Calculated properties

With r2SCAN+rVV10, we obtain for C8H7SbS2 in P21 (remark: doubtful: it includes the strain energy of another functional's geometry) a ΔE_f of 0.16 eV per atom.
With DFT (PBEsol), we obtain for tetragonal PtCo3Al4 in P4/mmm, #123 an electronic DOS in a window of about ±0.2 eV centered on the Fermi energy of 0.338 states/eV per atom.
Calculations on tetragonal Fe2NiPb in P4/mmm, #123 with LAK yield an electronic DOS in a window of about ±0.2 eV centered on the Fermi energy of 0.678 states/eV per atom, a Fermi-surface average of v_F of 4.368 10⁵ m/s, a spin polarization around the Fermi energy of -50.25 % and a max. atomic spin moment m_s of 3.138 μB.
With r2SCAN meta-GGA, we obtain for Cs2MoBr5I in I4mm (-2.25% biaxial strain in the (001) plane, other dimensions held) a net magnetic moment μ of 0.22 μB/atom.
Calculations on orthorhombic Li3PSe4 in Pmn21, #31 (-0.8% (010) biaxial strain) with rMS-RPBEl yield a harmonic mean of the directional hole effective masses of 1.283 m_0.
With SevenNet-l3i5 (machine-learned potential), we obtain for monoclinic SnPSe2 in P21/m, #11 (remark: without LO-TO splitting) a highest-frequency Γ mode without LO–TO splitting of 377 1/cm.
Calculations on AlB4N5 in I-4m2 with PET-MAD-S 1.6+D3(BJ) (machine-learned potential) yield a C44 of 304.8 GPa, a Hill-averaged Poisson ratio of 0.164, an empirically estimated Vickers hardness of 41.93 GPa, a polycrystalline longitudinal elastic wave velocity v_l of 14.02 km s⁻¹, a polycrystalline shear wave velocity of 8.888 km s⁻¹ and a Debye temperature Θ_D from the average sound velocity of 1549 K.
Calculations on monoclinic HgSiSe in P21/m, #11 with MGGAC (remark: doubtful) yield a 589 nm refractive index of 3.297 and an imaginary part of the refractive index at 589 nm of 4.081.